DFT results

Compound; Case; Theory; CBM effective mass [m_e]
vacancy-ordered double perovskite cesium hexachlorostannate; +2.4% biaxial strain in the (001) plane; GGA-PBEsol; 0.58